Simulation summary

compound; symmetry; functional; result
HfZrFe2; Fm-3m, #225; r2SCAN; energy of formation -0.07 eV per atom
Ni2Se3; R-3c, #167; HSE06; sizes of the largest moments within atomic spheres (Ni) 1.03 μB
Sc2Mg2Ag2AuZn; P-4m2, #115; r2SCAN; "electrons per atom (filled shells, Zn 3d) 10; band centre from the Fermi level (filled shells, Zn 3d) -7.34 eV"
CaNi2O4; P2/c; r²SCAN+U shifted to the HSE06 gap; "computed onset above band gap 0.22 eV; onset of direct absorption at 10 per μm 2.73 eV; direct absorption at 589 nm 0.00 per μm; efficiency of an ideal solar cell 0.5 μm thick by direct absorption 13.5 %"